Within r2SCAN meta-GGA, a (010)-oriented surface of YIrSi (space group Pnma, orthorhombic) (8.4 Å thin film) is found to have an electron work function of 3.7 eV.

Within DFT (PBEsol), a (100)-oriented surface of Rh4Zn3Sb (space group I4/mmm, tetragonal) (10.8 Å thin film) is found to have an electron work function of 4.8 eV.

A (11-20)-oriented surface of WTi2SiC4 (space group P3m1, trigonal) (8.1 Å thin film) was studied in r2SCAN meta-GGA, where its electron work function equals 4.0 eV.

Within r2SCAN meta-GGA, a (10-10)-oriented surface of Y3PtIn3Sn2 (space group P-62m, hexagonal) (19.5 Å thin film) is found to have an electron work function of 3.4 eV.